Within r2SCAN, a Cl interstitial defect in Pd2Si (P-62m) (lowest-energy site, Cl coordinated by 9 Pd and 2 Si, host Si pushed off lattice sites) is found to have a Cl vibrational energy ħω (lowest of three modes, frozen host lattice) of 15 meV, a second-lowest of the three local vibrational mode energies of Cl (host atoms fixed) of 27 meV and an energy of the highest of the three local vibrational modes of Cl in a frozen host lattice of 27 meV.
Within r2SCAN, a Cl interstitial defect in NbB2 (P6/mmm) (most favorable position, Cl 1-fold coordinated by B) (remark: the real crystal is probably full of vacancies, unlike this ideal one) is found to have a Cl vibrational energy ħω (lowest of three modes, frozen host lattice) of 55 meV, a second-lowest of the three local vibrational mode energies of Cl (host atoms fixed) of 55 meV and an energy of the highest of the three local vibrational modes of Cl in a frozen host lattice of 61 meV.